Calculated properties

Calculations on NiRh4Ge2 (Pnma) with DFT (r2SCAN) yield a surface energy of the lowest termination of the easiest face of 1.49 J/m² and a work function of the lowest termination of the easiest face of 4.76 eV.